First-principles data

[r2SCAN meta-GGA] magnesium oxide MgO, Al_Mg–Al_Mg complex: lowest obtained energy ΔE_min at 4.21 Å defect spacing and charge +2, measured from the closest-pair configuration = 0.07 eV
[HSE06 hybrid DFT] C12H8Cl2FeN4 (P21/c), (010) surface, ending in Cl over Fe, from the bulk band edges: conduction band minimum below the vacuum level = 4.69 eV
[HSE06 hybrid DFT] C16H14N2O4Pb (010) (C2/c, no. 15), terminated by 2 H, with 2 H and C2N2 beneath, from the bulk band edges: VBM depth below vacuum = 5.82 eV
[r2SCAN meta-GGA] Sm2OS2 (P21/c, no. 14): mean atomic volume = 20.6 A^3/atom